With MACE-MPA-0 (machine-learned potential), we obtain for La2Pd4Zn3Hg (C222) a bulk modulus of 76 GPa.
Calculations on WSiC2 (R3m) with TM (remark: doubtful: it includes the strain energy of another functional's geometry) yield an energy of formation of 0.21 eV per atom.
With AM05, we obtain for Ba8Cu5AuZn2 (Fmm2) a density of states within about 0.4 eV of the Fermi level of 0.691 states/eV per atom.
Calculations on carbon-site phosphorus (P(C)) in Ta2CSeTe (P3m1) (on 1 of 7 sublattice sites) with HSE06+D3(BJ) (remark: doubtful: it includes the strain energy of another functional's geometry) yield a substitution energy of 0.53 eV.
Calculations on a (11-20) slab of Pb5STe4 (R-3m) (9.0 Å thick layer) with HSE06 yield a theoretical band gap of 1.52 eV.
With MACE-MPA-0 (machine-learned potential), we obtain for Pd5AuInSb (Amm2) a highest zone-centre vibration of the computed cell of 165.8 cm⁻¹ and an energy of mixing from Pd6InSb and Au6InSb in the P-6m2 structure of -20.37 meV/atom.
Calculations on the (010) surface of Sr3Zn3Ga (P-1) (11.1 Å film) with r2SCAN yield a work function of 2.35 eV.
With r2SCAN, we obtain for a (100) slab of PdGa3 (Cmcm) (6.8 Å thick layer) a theoretical band gap of 0.00 eV.
With HSE06, we obtain for a (100) slab of Y2Cu2Ga (Immm) (6.2 Å thick layer) a density of states within about 0.2 eV of the Fermi level of 0.631 states/eV per atom.
With HSE06, we obtain for a (110) slab of Sc5Co (C2/m) (12.4 Å thick layer) a density of states within about 0.2 eV of the Fermi level of 0.830 states/eV per atom.
Calculations on a (010) slab of V4Ni2P3 (Amm2) (5.2 Å thick layer) with PBEsol+DMFT yield a theoretical band gap of 0.00 eV.
With HSE06, we obtain for tin-site aluminum (Al(Sn)) (site 2 of 4) in La3Ru2Sn7 (P2/m) (on 1 of 14 sublattice sites) a density of states within about 0.4 eV of the Fermi level of 0.486 states/eV per atom.